* Au1 C1 Rh1 Y2 (P4/mmm, No. 123): r2SCAN electrons per atom (filled shells, Y 4d) 2.0, band centre from the Fermi level (filled shells, Y 4d) -2.81 eV, electrons per atom (filled shells, Rh 4d) 8.0, band centre from the Fermi level (filled shells, Rh 4d) -3.13 eV, electrons per atom (filled shells, Au 5d) 9.6, band centre from the Fermi level (filled shells, Au 5d) -4.82 eV
* C23H15NO (P-1): r2SCAN+rVV10 electrons per atom (filled shells, N 2p) 3.4, band centre from the valence band top (filled shells, N 2p) -3.54 eV
* F1 Nb1 O2 (P-1, No. 2): r2SCAN electrons per atom (filled shells, Nb 4d) 2.4, band centre from the valence band top (filled shells, Nb 4d) -4.20 eV, electrons per atom (filled shells, O 2p) 4.8, band centre from the valence band top (filled shells, O 2p) -2.57 eV, electrons per atom (filled shells, F 2p) 5.5, band centre from the valence band top (filled shells, F 2p) -4.90 eV
* Ba1 Ir1 La2 O8 (P2/m, No. 10): r2SCAN electrons per atom (filled shells, Ir 5d) 6.0, band centre from the valence band top (filled shells, Ir 5d) -4.87 eV, electrons per atom (filled shells, O 2p) 4.7, band centre from the valence band top (filled shells, O 2p) -2.86 eV
* La2 P1 S1 (R-3m, No. 166): r2SCAN+rVV10 electrons per atom (filled shells, La 5d) 2.0, electrons per atom (filled shells, La 4f) 0.2, band centre from the Fermi level (filled shells, La 4f) -2.47 eV, electrons per atom (filled shells, P 3p) 3.8, band centre from the Fermi level (filled shells, P 3p) -2.58 eV, electrons per atom (filled shells, S 3p) 4.6
* C10H9Br4N3Pt (P2_1/m, No. 11): r2SCAN+rVV10 electrons per atom (filled shells, H 1s) 0.6, band centre from the valence band top (filled shells, H 1s) -6.21 eV, electrons per atom (filled shells, Br 4p) 5.4, band centre from the valence band top (filled shells, Br 4p) -1.69 eV
* Cs3Cr2Cl9 (P63/mmc): r2SCAN+U+rVV10 electrons per atom (filled shells, Cs 5p) 6.0, band centre from the valence band top (filled shells, Cs 5p) -5.94 eV, electrons per atom (filled shells, Cr 3d) 4.5, band centre from the valence band top (filled shells, Cr 3d) -1.90 eV, electrons per atom (filled shells, Cl 3p) 5.5, band centre from the valence band top (filled shells, Cl 3p) -1.62 eV
* Ga1 Ni4 Zr1 (F-43m, No. 216): r2SCAN electrons per atom (filled shells, Zr 4d) 3.2, band centre from the Fermi level (filled shells, Zr 4d) -3.15 eV, electrons per atom (filled shells, Ni 3d) 8.8, band centre from the Fermi level (filled shells, Ni 3d) -2.26 eV, electrons per atom (filled shells, Ga 4s) 1.3, band centre from the Fermi level (filled shells, Ga 4s) -7.51 eV